DFT results

When Si–Cl bond cleavage in Si(OH)3-Cl by F⁻ in aqueous solution (extra explicit waters: 3, etchant: 1 M, mechanism: associative) is calculated with DLPNO-CCSD(T)/CBS//B3LYP-D4 plus ωB97M-V/SMD solvation (remark: this method missed its lab check; the change with temperature is unreliable), the log₁₀(k_TST/s⁻¹) per bond (80 °C, [etchant] = 1 M) is 6.8.
We ran LC-ωPBE-D3(BJ)/SMD//B3LYP-D4 on the aqueous cleavage of the Si-O bond of Si(OH)3-OTi(OH)3 (a cluster model of a silicate of Ti) by HF with H3O⁺ (3 further explicit waters, etchant at 1 mol/L, its parts already together, associative path) (remark: this method missed its lab check; the change with temperature is unreliable; the metal has fewer neighbors than in many solids, so may react far more easily than its film; the metal may hold too few waters; forms with a further bridge, which can be much lower, were left out) and found that its common logarithm of the transition-state theory (TST) rate per bond per second with 1 molar pre-associated etchant at 80 °C is 4.3.
When the aqueous Si(OH)2F-OSiH3 + OH⁻ reaction (Si–O cleavage, SiO2 cluster model) (extra explicit waters: 3, etchant: 1 M, mechanism: associative) is calculated with r²SCAN-D4/SMD//B3LYP-D4 (remark: this method missed its lab check; the change with temperature is unreliable), the log₁₀(k_TST/s⁻¹) per bond (80 °C, [etchant] = 1 M) is 4.9.
We ran PBE0-D3(BJ)/SMD//B3LYP-D4 on the wet-etch step in which aqueous HF2⁻ cleaves SiH3-Cl at the Si-Cl bond (extra explicit waters: 3, etchant: 1 M, mechanism: associative) (remark: this method missed its lab check; the change with temperature is unreliable; rough, as its top isn't a saddle) and found that its log₁₀(k_TST/s⁻¹) per bond (80 °C, [etchant] = 1 M) is 8.0.